First-principles data

Within DD-r2SCAN, the Hᵢ–N(P) pair in zinc-blende InP (lowest formation energy configuration for each q) is found to have a lowest principal value of the elastic dipole (positive if it expands the crystal) (charge +1, Fermi level at the valence band top) of -4.8 eV, a middle principal value of the elastic dipole (positive if it expands the crystal) (charge +1, Fermi level at the valence band top) of -4.8 eV and a highest principal value of the elastic dipole (positive if it expands the crystal) (charge +1, Fermi level at the valence band top) of 3.3 eV. Within r2SCAN, P(N) in β-Si₃N₄ (lowest formation energy configuration for each q) (remark: not checked against measurements) is found to have a lowest principal value of the elastic dipole (positive if it expands the crystal) (charge 0) of 5.7 eV, a middle principal value of the elastic dipole (positive if it expands the crystal) (charge 0) of 20.4 eV and a highest principal value of the elastic dipole (positive if it expands the crystal) (charge 0) of 27.9 eV. The V(Si)–Sb(Si) pair in 4H-SiC (lowest-energy state along the hop path) was studied in PBEsol (remark: a rival form or path lies close; the supercell may bias an open shell's anisotropy; not checked against measurements), where its lowest principal value of the elastic dipole (positive if it expands the crystal) (charge -2, Fermi level at the valence band top) equals 6.6 eV, its middle principal value of the elastic dipole (positive if it expands the crystal) (charge -2, Fermi level at the valence band top) equals 15.1 eV and its highest principal value of the elastic dipole (positive if it expands the crystal) (charge -2, Fermi level at the valence band top) equals 24.3 eV. The Hᵢ–V(Al) pair in rhombohedral perovskite LaAlO₃ (lowest formation energy configuration for each q) was studied in HSE06 (remark: rough, as the host's stress is far from linear; not checked against measurements), where its lowest principal value of the elastic dipole (positive if it expands the crystal) (charge -2, Fermi level at the valence band top) equals 5.4 eV, its middle principal value of the elastic dipole (positive if it expands the crystal) (charge -2, Fermi level at the valence band top) equals 11.1 eV and its highest principal value of the elastic dipole (positive if it expands the crystal) (charge -2, Fermi level at the valence band top) equals 11.5 eV.